DFT results

| compound | space group | functional | remark | result |
|---|---|---|---|---|
| Ca2MgS3 | Cc, No. 9 | vdW-DF-cx | doubtful | harmonic average of the effective mass of holes over crystal directions 5.001 m_e |
| Cs2GeP2 | Ibam | PBEsol | - | harmonic average of the effective mass of holes over crystal directions 0.848 m_e; VRH shear modulus G 8.40 GPa; VRH Young's modulus 22.02 GPa; Voigt-Reuss-Hill Poisson ratio ν_VRH 0.310; polycrystalline longitudinal sound velocity 2.763 km/s |
| Cs3RbCu2P2 | Pm, No. 6 | r2SCAN+D3(BJ) | - | harmonic average of the effective mass of holes over crystal directions 1.030 m_e |
| Ag2AlBSe4 | I-4, No. 82 | mTASK | - | harmonic average of the effective mass of holes over crystal directions 0.838 m_e |